Simulation summary

## YSc2As [Cmcm]
r2SCAN meta-GGA results
plasma frequency: 1.74 eV
root mean square (RMS) electron velocity on the Fermi surface: 1.86 ×10⁵ m/s
product of resistivity and mean free path: 33.6 ×10⁻¹⁶ Ω m²
ωp,min: 0.91 eV
ħω_p (max): 2.47 eV
best-axis ρλ: 18.1 ×10⁻¹⁶ Ω m²

## Cd1 Dy1 Ga1 [P-62m, #189]
r2SCAN meta-GGA results
plasma frequency: 1.75 eV
root mean square (RMS) electron velocity on the Fermi surface: 4.63 ×10⁵ m/s
product of resistivity and mean free path: 79.1 ×10⁻¹⁶ Ω m²
ωp,min: 1.24 eV
ħω_p (max): 2.46 eV
best-axis ρλ: 41.4 ×10⁻¹⁶ Ω m²

## Ca8 Pd1 Pt2 [Cm, #8]
r2SCAN meta-GGA results
plasma frequency: 2.38 eV
root mean square (RMS) electron velocity on the Fermi surface: 3.98 ×10⁵ m/s
product of resistivity and mean free path: 36.2 ×10⁻¹⁶ Ω m²
ωp,min: 2.13 eV
ħω_p (max): 2.63 eV
best-axis ρλ: 28.4 ×10⁻¹⁶ Ω m²

## Al1 Ba1 In2 Mg1 [I-4m2, #119]
r2SCAN meta-GGA results
plasma frequency: 3.92 eV
root mean square (RMS) electron velocity on the Fermi surface: 7.17 ×10⁵ m/s
product of resistivity and mean free path: 24.4 ×10⁻¹⁶ Ω m²
ωp,min: 2.57 eV
ħω_p (max): 4.45 eV
best-axis ρλ: 19.5 ×10⁻¹⁶ Ω m²

## Bi1 S2 Ti1 [R-3m, #166]
r2SCAN meta-GGA results
plasma frequency: 5.18 eV
root mean square (RMS) electron velocity on the Fermi surface: 6.32 ×10⁵ m/s
product of resistivity and mean free path: 13.0 ×10⁻¹⁶ Ω m²
ωp,min: 4.09 eV
ħω_p (max): 5.65 eV
best-axis ρλ: 11.5 ×10⁻¹⁶ Ω m²

## Al1 Pt2 Ta1 [P4/mmm, #123]
r2SCAN meta-GGA results
plasma frequency: 5.88 eV
root mean square (RMS) electron velocity on the Fermi surface: 5.88 ×10⁵ m/s
product of resistivity and mean free path: 9.10 ×10⁻¹⁶ Ω m²
ωp,min: 5.47 eV
ħω_p (max): 6.07 eV
best-axis ρλ: 8.20 ×10⁻¹⁶ Ω m²

## Au1 Pt3 Sn6 [R-3m, #166]
r2SCAN meta-GGA results
plasma frequency: 4.86 eV
root mean square (RMS) electron velocity on the Fermi surface: 8.25 ×10⁵ m/s
product of resistivity and mean free path: 18.4 ×10⁻¹⁶ Ω m²
ωp,min: 3.39 eV
ħω_p (max): 5.45 eV
best-axis ρλ: 14.8 ×10⁻¹⁶ Ω m²

## Au1 Ca4 In1 Pb2 [R-3m, #166]
r2SCAN meta-GGA results
plasma frequency: 1.33 eV
root mean square (RMS) electron velocity on the Fermi surface: 4.45 ×10⁵ m/s
product of resistivity and mean free path: 143 ×10⁻¹⁶ Ω m²
ωp,min: 1.24 eV
ħω_p (max): 1.37 eV
best-axis ρλ: 136 ×10⁻¹⁶ Ω m²

## Fe1 Mn1 Ta1 Zr1 [F-43m, #216]
r2SCAN meta-GGA results
plasma frequency: 2.64 eV
root mean square (RMS) electron velocity on the Fermi surface: 3.36 ×10⁵ m/s
product of resistivity and mean free path: 26.0 ×10⁻¹⁶ Ω m²

## NiPd2Te2 [Ibam]
r2SCAN meta-GGA results
plasma frequency: 3.57 eV
root mean square (RMS) electron velocity on the Fermi surface: 4.22 ×10⁵ m/s
product of resistivity and mean free path: 17.9 ×10⁻¹⁶ Ω m²
ωp,min: 3.35 eV
ħω_p (max): 3.89 eV
best-axis ρλ: 16.5 ×10⁻¹⁶ Ω m²

## Au1 Cu2 Pt2 [Cmmm, #65]
r2SCAN meta-GGA results
plasma frequency: 6.47 eV
root mean square (RMS) electron velocity on the Fermi surface: 6.24 ×10⁵ m/s
product of resistivity and mean free path: 8.20 ×10⁻¹⁶ Ω m²
ωp,min: 5.13 eV
ħω_p (max): 7.14 eV
best-axis ρλ: 6.90 ×10⁻¹⁶ Ω m²

## Ni2 Tb2 Zn1 [Immm, #71]
r2SCAN meta-GGA results
plasma frequency: 3.85 eV
root mean square (RMS) electron velocity on the Fermi surface: 4.31 ×10⁵ m/s
product of resistivity and mean free path: 15.3 ×10⁻¹⁶ Ω m²
ωp,min: 2.94 eV
ħω_p (max): 5.12 eV
best-axis ρλ: 9.66 ×10⁻¹⁶ Ω m²

## Ga4 La3 Sc2 [C2/m, #12]
r2SCAN meta-GGA results
plasma frequency: 2.07 eV
root mean square (RMS) electron velocity on the Fermi surface: 2.50 ×10⁵ m/s
product of resistivity and mean free path: 31.2 ×10⁻¹⁶ Ω m²
ωp,min: 1.63 eV
ħω_p (max): 2.66 eV
best-axis ρλ: 21.3 ×10⁻¹⁶ Ω m²

## Bi1 Cu1 Hf1 [I4/mmm, #139]
r2SCAN+rVV10 results
plasma frequency: 3.52 eV
root mean square (RMS) electron velocity on the Fermi surface: 4.89 ×10⁵ m/s
product of resistivity and mean free path: 21.8 ×10⁻¹⁶ Ω m²
ωp,min: 1.17 eV
ħω_p (max): 4.23 eV
best-axis ρλ: 15.0 ×10⁻¹⁶ Ω m²

## Al2 Mg1 [P6_3/mmc, #194]
r2SCAN meta-GGA results
plasma frequency: 6.13 eV
root mean square (RMS) electron velocity on the Fermi surface: 9.01 ×10⁵ m/s
product of resistivity and mean free path: 12.4 ×10⁻¹⁶ Ω m²
ωp,min: 5.77 eV
ħω_p (max): 6.30 eV
best-axis ρλ: 11.8 ×10⁻¹⁶ Ω m²

## Ag1 Al1 Ca1 Ga2 [I-4m2, #119]
r2SCAN meta-GGA results
plasma frequency: 5.40 eV
root mean square (RMS) electron velocity on the Fermi surface: 7.85 ×10⁵ m/s
product of resistivity and mean free path: 14.2 ×10⁻¹⁶ Ω m²
ωp,min: 5.11 eV
ħω_p (max): 5.53 eV
best-axis ρλ: 14.1 ×10⁻¹⁶ Ω m²

## Ni1 O2 Sb1 [R-3m, #166]
r2SCAN+U results
plasma frequency: 4.08 eV
root mean square (RMS) electron velocity on the Fermi surface: 6.44 ×10⁵ m/s
product of resistivity and mean free path: 21.3 ×10⁻¹⁶ Ω m²
ωp,min: 2.19 eV
ħω_p (max): 4.75 eV
best-axis ρλ: 16.2 ×10⁻¹⁶ Ω m²

## V4Ru5Ge [P4/mmm]
r2SCAN meta-GGA results
plasma frequency: 3.88 eV
root mean square (RMS) electron velocity on the Fermi surface: 2.99 ×10⁵ m/s
product of resistivity and mean free path: 11.2 ×10⁻¹⁶ Ω m²
ωp,min: 2.13 eV
ħω_p (max): 4.50 eV
best-axis ρλ: 8.58 ×10⁻¹⁶ Ω m²

## Ag1 Mn2 S4 [Fd-3m, #227]
r2SCAN meta-GGA results
plasma frequency: 2.21 eV
root mean square (RMS) electron velocity on the Fermi surface: 3.16 ×10⁵ m/s
product of resistivity and mean free path: 34.6 ×10⁻¹⁶ Ω m²
current spin polarisation P: 100 %

## B4 Ru4 Sc1 [I4_1/acd, #142]
r2SCAN meta-GGA results
plasma frequency: 2.02 eV
root mean square (RMS) electron velocity on the Fermi surface: 1.43 ×10⁵ m/s
product of resistivity and mean free path: 18.5 ×10⁻¹⁶ Ω m²
ωp,min: 1.76 eV
ħω_p (max): 2.14 eV
best-axis ρλ: 16.8 ×10⁻¹⁶ Ω m²

## MoFeSi [F-43m]
r2SCAN meta-GGA results
plasma frequency: 0.70 eV
root mean square (RMS) electron velocity on the Fermi surface: 2.83 ×10⁵ m/s
product of resistivity and mean free path: 382 ×10⁻¹⁶ Ω m²

## D019 Zr3Al
r2SCAN meta-GGA results
plasma frequency: 2.56 eV
root mean square (RMS) electron velocity on the Fermi surface: 2.83 ×10⁵ m/s
product of resistivity and mean free path: 26.1 ×10⁻¹⁶ Ω m²
ωp,min: 2.09 eV
ħω_p (max): 3.30 eV
best-axis ρλ: 19.7 ×10⁻¹⁶ Ω m²

## Fe2CoAlC [P4/mmm]
r2SCAN meta-GGA results
plasma frequency: 2.54 eV
root mean square (RMS) electron velocity on the Fermi surface: 2.12 ×10⁵ m/s
product of resistivity and mean free path: 17.4 ×10⁻¹⁶ Ω m²
ωp,min: 2.15 eV
ħω_p (max): 2.71 eV
best-axis ρλ: 15.5 ×10⁻¹⁶ Ω m²

## Ag4In5Ga2 [P-1]
r2SCAN meta-GGA results
plasma frequency: 6.40 eV
root mean square (RMS) electron velocity on the Fermi surface: 9.97 ×10⁵ m/s
product of resistivity and mean free path: 12.9 ×10⁻¹⁶ Ω m²
ωp,min: 5.86 eV
ħω_p (max): 7.07 eV
best-axis ρλ: 10.5 ×10⁻¹⁶ Ω m²

## L12 TaIr3 [Pm-3m]
r2SCAN meta-GGA results
plasma frequency: 5.45 eV
root mean square (RMS) electron velocity on the Fermi surface: 7.96 ×10⁵ m/s
product of resistivity and mean free path: 13.8 ×10⁻¹⁶ Ω m²

## C2 Si2 U3 [I4/mmm, #139]
r2SCAN meta-GGA results
plasma frequency: 2.37 eV
root mean square (RMS) electron velocity on the Fermi surface: 2.67 ×10⁵ m/s
product of resistivity and mean free path: 27.3 ×10⁻¹⁶ Ω m²
ωp,min: 1.30 eV
ħω_p (max): 2.75 eV
best-axis ρλ: 21.6 ×10⁻¹⁶ Ω m²

## EuZn11 [I41/amd]
r2SCAN meta-GGA results
plasma frequency: 3.67 eV
root mean square (RMS) electron velocity on the Fermi surface: 6.48 ×10⁵ m/s
product of resistivity and mean free path: 25.2 ×10⁻¹⁶ Ω m²
ωp,min: 3.33 eV
ħω_p (max): 3.82 eV
best-axis ρλ: 23.4 ×10⁻¹⁶ Ω m²

## As1 Pd1 Sn1 [P2_1/c, #14]
r2SCAN meta-GGA results
plasma frequency: 2.68 eV
root mean square (RMS) electron velocity on the Fermi surface: 5.83 ×10⁵ m/s
product of resistivity and mean free path: 42.0 ×10⁻¹⁶ Ω m²
ωp,min: 2.24 eV
ħω_p (max): 3.40 eV
best-axis ρλ: 26.4 ×10⁻¹⁶ Ω m²

## Ca1 Pd1 Zn3 [Cmcm, #63]
r2SCAN meta-GGA results
plasma frequency: 4.66 eV
root mean square (RMS) electron velocity on the Fermi surface: 5.61 ×10⁵ m/s
product of resistivity and mean free path: 13.9 ×10⁻¹⁶ Ω m²
ωp,min: 4.03 eV
ħω_p (max): 5.22 eV
best-axis ρλ: 11.7 ×10⁻¹⁶ Ω m²

## Mg2Pd4AuTe [R-3m]
r2SCAN meta-GGA results
plasma frequency: 4.57 eV
root mean square (RMS) electron velocity on the Fermi surface: 6.82 ×10⁵ m/s
product of resistivity and mean free path: 17.0 ×10⁻¹⁶ Ω m²
ωp,min: 3.78 eV
ħω_p (max): 4.91 eV
best-axis ρλ: 15.0 ×10⁻¹⁶ Ω m²

## SrGa2Ge2 [P-3m1]
r2SCAN meta-GGA results
plasma frequency: 2.40 eV
root mean square (RMS) electron velocity on the Fermi surface: 5.98 ×10⁵ m/s
product of resistivity and mean free path: 54.7 ×10⁻¹⁶ Ω m²
ωp,min: 1.87 eV
ħω_p (max): 2.63 eV
best-axis ρλ: 47.4 ×10⁻¹⁶ Ω m²

## Ga2 Pd2 Pt3 [C2/m, #12]
r2SCAN meta-GGA results
plasma frequency: 4.82 eV
root mean square (RMS) electron velocity on the Fermi surface: 5.52 ×10⁵ m/s
product of resistivity and mean free path: 12.8 ×10⁻¹⁶ Ω m²
ωp,min: 4.42 eV
ħω_p (max): 5.12 eV
best-axis ρλ: 11.7 ×10⁻¹⁶ Ω m²